Simulation summary

amorphous mixed oxide of indium, gallium and zinc in the atomic proportions 2:1:2, In atom (bonded to 5 O; to 6 O without the defect; 2.80 Å from the defect) at an O vacancy (charge +2; the missing O was bonded to 2 In, 1 Ga and 1 Zn; nearest metals Ga at 1.6 Å, Zn at 2.1 Å, In at 2.6 Å, In at 2.8 Å and Zn at 3.4 Å) by LAK on r2SCAN geometries (remark: such values missed their lab check, which had only other elements; a learned potential made the glass; the sign means little, as η is near 1) => C_Q (e²qQ/h) of ¹¹⁵In -255 MHz
amorphous indium gallium oxide with an atomic In:Ga ratio of 1:5, In atom (bonded to 6 O at 2.01 to 2.52 Å), no defects, quench #3 by HSE06 on r2SCAN geometries (remark: such values missed their lab check, which had only other elements; a learned potential made the glass) => C_Q (e²qQ/h) of ¹¹⁵In -396 MHz
amorphous indium zinc oxide with an atomic In:Zn ratio of 1:3, In atom (bonded to 5 O; to 6 O without the defect; 2.76 Å from the defect) at an O vacancy holding one H (charge -1; as H on metal; the missing O was bonded to 3 In and 1 Zn; nearest metals Zn at 1.8 Å, In at 1.9 Å, Zn at 2.0 Å, In at 2.8 Å and In at 3.7 Å) by r2SCAN meta-GGA (remark: such values missed their lab check, which had only other elements; a learned potential made the glass; it may ionize in a larger cell; metals trap two of the electrons, and in HSE06 such forms are almost never as stable as charge +1; includes a lasting rearrangement of the glass) => C_Q (e²qQ/h) of ¹¹⁵In -251 MHz, electric field gradient asymmetry parameter 0.53
amorphous-phase In2O3, In atom (bonded to 5 O; 3.03 Å from the defect) at an O vacancy (charge +2; the missing O was bonded to 3 In; nearest metals In at 2.3 Å, In at 2.3 Å, In at 2.6 Å, In at 3.0 Å and In at 3.5 Å) by LAK on r2SCAN geometries (remark: such values missed their lab check, which had only other elements; a learned potential made the glass; includes a lasting rearrangement of the glass) => C_Q (e²qQ/h) of ¹¹⁵In 198 MHz
amorphous indium zinc oxide with an atomic In:Zn ratio of 2:1, In atom (bonded to 5 O at 2.06 to 2.24 Å) (the higher in coupling of 2 such), no defects, quench #8 by r2SCAN meta-GGA (remark: such values missed their lab check, which had only other elements; a learned potential made the glass) => C_Q (e²qQ/h) of ¹¹⁵In 97 MHz, electric field gradient asymmetry parameter 0.01
amorphous mixed oxide of indium, gallium and zinc in the atomic proportions 10:1:1, In atom (bonded to 5 O at 2.04 to 2.55 Å), no defects, quench #7 by HSE06 on r2SCAN geometries (remark: such values missed their lab check, which had only other elements; a learned potential made the glass) => C_Q (e²qQ/h) of ¹¹⁵In 323 MHz
amorphous In-Ga-Zn oxide (In:Ga:Zn = 5:1:3), In atom (bonded to 5 O; 3.30 Å from the defect) at an O vacancy holding one H (charge -1; as H on metal; the missing O was bonded to 2 In and 2 Zn; nearest metals Zn at 1.7 Å, Zn at 2.0 Å, In at 2.3 Å, In at 2.4 Å and Ga at 3.5 Å) by r2SCAN meta-GGA (remark: such values missed their lab check, which had only other elements; a learned potential made the glass; it may ionize in a larger cell; metals trap two of the electrons, and in HSE06 such forms are almost never as stable as charge +1) => C_Q (e²qQ/h) of ¹¹⁵In 236 MHz, electric field gradient asymmetry parameter 0.88
amorphous In-Ga-Zn oxide (In:Ga:Zn = 1:1:4), In atom (bonded to 6 O; 3.84 Å from the defect) at an O vacancy with one H 3.0 Å away (charge -1; as H on metal; the missing O was bonded to 1 In and 2 Zn; the metals nearest to the vacant site are In at 1.5 Å, Zn at 1.7 Å, Zn at 2.6 Å, Ga at 3.1 Å and Zn at 3.1 Å) by HSE06 on r2SCAN geometries (remark: such values missed their lab check, which had only other elements; a learned potential made the glass; metals trap two of the electrons, and in HSE06 such forms are almost never as stable as charge +1) => C_Q (e²qQ/h) of ¹¹⁵In 103 MHz
amorphous indium gallium oxide with an atomic In:Ga ratio of 1:1, In atom (bonded to 5 O; 3.34 Å from the defect) at an O vacancy holding two H (charge 0; as two H on metals; the missing O was bonded to 2 In and 1 Ga; nearest metals Ga at 1.7 Å, In at 2.2 Å, In at 2.2 Å, In at 3.6 Å and Ga at 3.7 Å) by LAK on r2SCAN geometries (remark: such values missed their lab check, which had only other elements; a learned potential made the glass) => C_Q (e²qQ/h) of ¹¹⁵In 154 MHz
amorphous indium gallium oxide with an atomic In:Ga ratio of 2:1, In atom (bonded to 6 O; 3.07 Å from the defect) at interstitial H (charge +1; as a hydroxyl; nearest metals In at 2.5 Å, In at 2.5 Å, In at 2.6 Å, In at 2.9 Å and Ga at 3.0 Å) by r2SCAN meta-GGA (remark: such values missed their lab check, which had only other elements; a learned potential made the glass) => C_Q (e²qQ/h) of ¹¹⁵In 168 MHz, electric field gradient asymmetry parameter 0.26
amorphous In-Ga-Zn oxide (In:Ga:Zn = 2:3:1), In atom (bonded to 5 O; to 6 O without the defect; 3.30 Å from the defect) at interstitial H (charge -1; as H on metal; nearest metals In at 1.9 Å, In at 2.0 Å, Ga at 2.7 Å, In at 3.1 Å and Zn at 3.2 Å) by LAK on r2SCAN geometries (remark: such values missed their lab check, which had only other elements; a learned potential made the glass; usually not the lowest form at this charge; includes a lasting rearrangement of the glass) => C_Q (e²qQ/h) of ¹¹⁵In -195 MHz
amorphous indium zinc oxide with an atomic In:Zn ratio of 5:1, In atom (with a share of the trapped electrons; neighbours O at 2.05, 2.06 and 2.19 Å; nearest metal In at 2.82 Å; 2.88 Å from the defect) at an O vacancy holding one H (charge -1; as H on metal; the missing O was bonded to 3 In; nearest metals In at 1.7 Å, In at 2.0 Å, In at 2.3 Å, In at 2.9 Å and Zn at 3.4 Å) by r2SCAN meta-GGA (remark: such values missed their lab check, which had only other elements; a learned potential made the glass; the structure isn't a minimum in HSE06; it may ionize in a larger cell; metals trap two of the electrons, and in HSE06 such forms are almost never as stable as charge +1; the sign means little, as η is near 1) => C_Q (e²qQ/h) of ¹¹⁵In 297 MHz, electric field gradient asymmetry parameter 0.93
amorphous mixed oxide of indium, gallium and zinc in the atomic proportions 1:1:2, In atom (bonded to 6 O; 3.64 Å from the defect) at an O vacancy with one H 4.3 Å away (charge -1; as H on metal; the missing O was bonded to 2 In and 2 Zn; the metals nearest to the vacant site are In at 1.7 Å, Zn at 1.9 Å, Zn at 2.0 Å, Zn at 2.6 Å and Zn at 3.3 Å) by LAK on r2SCAN geometries (remark: such values missed their lab check, which had only other elements; a learned potential made the glass; it may ionize in a larger cell; metals trap two of the electrons, and in HSE06 such forms are almost never as stable as charge +1; includes a lasting rearrangement of the glass) => C_Q (e²qQ/h) of ¹¹⁵In 138 MHz
amorphous mixed oxide of indium, gallium and zinc in the atomic proportions 4:1:1, In atom (bonded to 5 O; to 6 O without the defect; 2.79 Å from the defect) at an O vacancy (charge 0; the missing O was bonded to 3 In; nearest metals In at 1.5 Å, In at 2.3 Å, In at 2.8 Å, In at 3.8 Å and In at 3.9 Å) by HSE06 on r2SCAN geometries (remark: such values missed their lab check, which had only other elements; a learned potential made the glass; includes a lasting rearrangement of the glass) => C_Q (e²qQ/h) of ¹¹⁵In 274 MHz
amorphous mixed oxide of indium, gallium and zinc in the atomic proportions 2:1:3, In atom (bonded to 6 O; 3.21 Å from the defect) at interstitial H (charge -1; as H on metal; nearest metals Zn at 1.6 Å, Zn at 1.7 Å, Zn at 2.8 Å, Zn at 2.8 Å and Ga at 3.0 Å) by LAK on r2SCAN geometries (remark: such values missed their lab check, which had only other elements; a learned potential made the glass; usually not the lowest form at this charge) => C_Q (e²qQ/h) of ¹¹⁵In 149 MHz
amorphous indium gallium oxide with an atomic In:Ga ratio of 1:2, In atom (bonded to 6 O; 3.89 Å from the defect) at an O vacancy (charge 0; the missing O was bonded to 2 In and 1 Ga; nearest metals In at 1.6 Å, Ga at 1.8 Å, In at 2.7 Å, Ga at 3.0 Å and Ga at 3.3 Å) by HSE06 on r2SCAN geometries (remark: such values missed their lab check, which had only other elements; a learned potential made the glass) => C_Q (e²qQ/h) of ¹¹⁵In -199 MHz
amorphous mixed oxide of indium, gallium and zinc in the atomic proportions 1:3:6, In atom (bonded to 5 O at 2.10 to 2.17 Å), no defects, quench #6 by r2SCAN meta-GGA (remark: such values missed their lab check, which had only other elements; a learned potential made the glass) => C_Q (e²qQ/h) of ¹¹⁵In 150 MHz, electric field gradient asymmetry parameter 0.72
amorphous mixed oxide of indium, gallium and zinc in the atomic proportions 3:2:1, In atom (bonded to 6 O; 3.81 Å from the defect) at an O vacancy holding two H (charge 0; as two H on metals; the missing O was bonded to 2 In, 1 Ga and 1 Zn; nearest metals Zn at 1.7 Å, Ga at 2.0 Å, In at 2.8 Å, In at 2.8 Å and In at 3.2 Å) by HSE06 on r2SCAN geometries (remark: such values missed their lab check, which had only other elements; a learned potential made the glass; includes a lasting rearrangement of the glass) => C_Q (e²qQ/h) of ¹¹⁵In 266 MHz
amorphous InGaZnO4 (cooled at 270 K/ps), In atom (bonded to 6 O; 3.76 Å from the defect) (the higher in coupling of 2 such) at an O vacancy with one H 4.6 Å away (charge +1; as H on metal; the missing O was bonded to 1 In and 3 Zn; the metals nearest to the vacant site are Zn at 1.9 Å, Zn at 2.3 Å, In at 2.6 Å, Zn at 2.9 Å and Ga at 3.2 Å) by HSE06 on r2SCAN geometries (remark: such values missed their lab check, which had only other elements; a learned potential made the glass; includes a lasting rearrangement of the glass) => C_Q (e²qQ/h) of ¹¹⁵In -104 MHz
amorphous In-Ga-Zn oxide (In:Ga:Zn = 3:1:1), In atom (bonded to 6 O; 2.70 Å from the defect) at interstitial H (charge +1; as a hydroxyl; nearest metals Zn at 2.4 Å, Zn at 2.4 Å, In at 2.7 Å, In at 2.9 Å and Ga at 3.0 Å) by LAK on r2SCAN geometries (remark: such values missed their lab check, which had only other elements; a learned potential made the glass) => C_Q (e²qQ/h) of ¹¹⁵In -168 MHz
amorphous In-Zn oxide (In:Zn = 1:1), In atom (bonded to 5 O; 3.81 Å from the defect) at an O vacancy holding two H (charge 0; as two H on metals; the missing O was bonded to 3 In and 1 Zn; nearest metals Zn at 1.9 Å, In at 2.1 Å, In at 2.2 Å, In at 2.8 Å and In at 3.0 Å) by LAK on r2SCAN geometries (remark: such values missed their lab check, which had only other elements; a learned potential made the glass) => C_Q (e²qQ/h) of ¹¹⁵In -193 MHz
amorphous In-Ga-Zn oxide (In:Ga:Zn = 5:1:6), In atom (bonded to 6 O; 2.83 Å from the defect) at interstitial H (charge -1; as a hydroxyl; nearest metals Zn at 2.6 Å, In at 2.7 Å, Ga at 2.8 Å, Zn at 2.8 Å and In at 2.8 Å) by HSE06 on r2SCAN geometries (remark: such values missed their lab check, which had only other elements; a learned potential made the glass; it may ionize in a larger cell; metals trap two of the electrons, and in HSE06 such forms are almost never as stable as charge +1) => C_Q (e²qQ/h) of ¹¹⁵In 216 MHz